Within DFT-LDA, Ge1 In1 S4 Sb1 (I-4m2) is found to have an average volume per atom of 21.4 Å3/atom.
Ge1 Nb1 Si7 W3 (I4mm) was studied in PET-OMAD-S (machine-learned potential), where its minimum optical phonon frequency ω_min at the Γ point (imaginary modes negative) equals 130.7 cm⁻¹.